BaNi2SiO6 (space group P2_1/m) / r²SCAN+U / average volume per atom 13.2 Å³/atom
HfTiF7 (space group Amm2) / r²SCAN+U / average volume per atom 15.0 Å³/atom
CdFe2S4 (space group I-42m) / r²SCAN+rVV10 / average volume per atom 21.7 Å³/atom
Si3P2H6 (space group I2_13) / DD-r²SCANH / calculated band gap 6.58 eV